First-principles data

Q: What does PBEsol+D3 give for BiN2F5 (space group #71) (remark: doubtful: it relaxed to a cell whose proportions differ from the given one's by over 8%)?
A: The formation energy per atom is -1.4 eV/atom.

Q: What does LDA give for RbLi2BiBr5Cl (space group #1) (remark: doubtful: it includes the strain energy of another functional's geometry)?
A: The formation energy per atom is -1.5 eV/atom.

Q: What does r²SCAN give for CaTiF6 (space group Fm-3m)?
A: The calculated lowest direct bandgap is 5.390 eV.

Task: estimate the GGA-PBEsol result for RbAu2PS4 (space group #23).
Answer: transverse sound velocity v_t of the polycrystalline aggregate 1.162 km s⁻¹ and Debye temperature (elastic) 132.3 K

Task: estimate the evGW0@PBEsol result for Li2SiS3 (space group Cmc21) (at 8 GPa).
Answer: calculated lowest direct bandgap 5.097 eV

Q: What does GGA-PBEsol give for Ba2Sc2P2O (space group #139) (remark: without LO-TO splitting)?
A: The highest-frequency Γ mode without LO–TO splitting is 513 cm⁻¹.

Task: estimate the r²SCAN result for intermetallic LaNi2Al3 (space group #191).
Answer: formation energy per atom -0.6 eV/atom

Task: estimate the MACE-MPA-0 (machine-learned potential) result for CaMg5As4 (space group P-3m1) (-4.5% biaxial strain in the (10-10) plane) (remark: without LO-TO splitting).
Answer: highest-frequency Γ mode without LO–TO splitting 278 cm⁻¹

Q: What does vdW-DF give for the lutetium tin oxide Lu2Sn2O7 (space group #12)?
A: The electron effective mass is 0.38 m_e.

Q: What does PET-OMat-S+D3(BJ) (machine-learned potential) give for luzonite-type In0.25Ga0.75P?
A: The min. optical phonon freq. at Γ (imag. as negative) is 71.46 cm⁻¹, the lattice thermal conductivity at 300 K, averaged over x, y and z is 50.74 W/(m·K) and the orientation-averaged phonon thermal conductivity at 300 K for isotopically pure material is 53.11 W/(m·K).

Task: estimate the r²SCAN result for Rb2Ca2SbBi (space group #99).
Answer: static dielectric constant κ 11

Q: What does GGA-PBEsol give for Hg2Be3S5 (space group R3m) (remark: without LO-TO splitting)?
A: The highest-frequency Γ mode without LO–TO splitting is 641 cm⁻¹.

Q: What does PET-OMat-S (machine-learned potential) give for In2AlN2P (space group #156)?
A: The G_H is 38.03 GPa, the Hill-averaged Young's modulus is 101.0 GPa, the stiffness matrix element C11 is 147.5 GPa, the stiffness matrix element C12 is 69.35 GPa, the stiffness matrix element C13 is 64.47 GPa and the stiffness matrix element C33 is 196.0 GPa.

Q: What does r²SCAN give for intermetallic Fe3Zn (space group #166)?
A: The cell volume per atom is 12 Å3/atom.

Q: What does MS0 give for BaSrBiBr (space group R-3m)?
A: The calculated lowest direct bandgap is 2.061 eV.

Task: estimate the LDA result for the calcium niobium vanadium oxide Ca3NbVO8 (space group #8).
Answer: calculated E_g 3.5 eV